Computed values

Task: estimate the GGA-PBE result for Cs2FeCdC6N6 in Fm-3m (+2.4% biaxial strain in the (001) plane).
Answer: E_strain 5.249 meV/atom and avg. in-plane stress (+ = tension) 1.708 GPa

Task: estimate the PET-OMat-S (machine-learned potential) result for ordered Mg0.5Hg0.5Se in R3m (ε_biax = +2% in the (10-10) plane).
Answer: E_strain 4.512 meV/atom and avg. in-plane stress (+ = tension) 1.258 GPa

Q: What does GGA-PBEsol give for AgAlO2 in P63/mmc (+0.5% biaxial strain in the (0001) plane)?
A: The E_strain is 0.497 meV/atom and the avg. in-plane stress (+ = tension) is 1.791 GPa.

Task: estimate the SevenNet-0 (machine-learned potential) result for F3 La2 N3 Y2 in Pm (uniaxial strain ε = +1.6% along [001]).
Answer: E_strain 1.022 meV/atom and uniaxial stress (+ tensile, − compressive) 1.181 GPa

Q: What does GGA-PBE give for delafossite YCuO2 in R-3m (uniaxial strain ε = +1% along [0001])?
A: The E_strain is 1.002 meV/atom and the uniaxial stress (+ tensile, − compressive) is 2.037 GPa.

Task: estimate the SevenNet-0 (machine-learned potential) result for Pt1 Si1 Ti1 in F-43m (ε_biax = -1.6% in the (001) plane).
Answer: E_strain 3.303 meV/atom and avg. in-plane stress (+ = tension) -1.842 GPa

Q: What does GGA-PBEsol give for B1 Fe1 Ni1 in Ima2 (+3.6% (001) biaxial strain, out-of-plane dimension fixed) (remark: doubtful)?
A: The E_strain is 36.00 meV/atom.

Task: estimate the PET-MAD-S 1.6+D3(BJ) (machine-learned potential) result for a 2D sheet of Ge1 I2 La1 Lu1 (+1.2% in-plane biaxial strain).
Answer: E_strain 1.953 meV/atom and average in-plane stress σ2D (+ tensile, − compressive) 0.802 N/m

Q: What does GFN1-xTB (tight binding) give for ordered Ge0.2Si0.8 in R3m ([11-20] axis strained by +3%, remaining dimensions unchanged)?
A: The E_strain is 8.612 meV/atom and the uniaxial stress (+ tensile, − compressive) is 3.949 GPa.

Q: What does GGA-PBE give for S4 Sn1 Ti1 in Imma (ε_biax = -0.75% in the (100) plane)?
A: The E_strain is 0.828 meV/atom and the avg. in-plane stress (+ = tension) is -0.655 GPa.

Task: estimate the PET-OMAD-S (machine-learned potential) result for Si2GeSn in P-4m2 (-0.8% uniaxial strain along [110]).
Answer: E_strain 0.310 meV/atom and uniaxial stress (+ tensile, − compressive) -0.520 GPa

Q: What does PET-OMat-S (machine-learned potential) give for Cu2 Fe1 S1 Se2 in P3m1 ([11-20] axis strained by +2%, remaining dimensions unchanged)?
A: The E_strain is 1.452 meV/atom and the uniaxial stress (+ tensile, − compressive) is 1.842 GPa.